Q: What does HSE06 hybrid DFT give for Cs2GeCl5Br (I4mm, no. 107) (remark: doubtful)?
A: The harmonic average of the effective mass of holes over crystal directions is 1.719 m₀.

Q: What does r2SCAN meta-GGA give for NaAs3O4Br2 (Amm2, no. 38)?
A: The harmonic average of the effective mass of holes over crystal directions is 0.991 m₀.

Task: estimate the MGGAC result for Al2Se3S2 (Cm, no. 8) (under uniaxial strain of -2% in the [010] direction) (remark: doubtful).
Answer: harmonic average of the effective mass of holes over crystal directions 3.250 m₀

Task: estimate the DFT-LDA result for ordered Mg0.5Zn0.5Se (P3m1, no. 156).
Answer: harmonic average of the effective mass of holes over crystal directions 0.331 m₀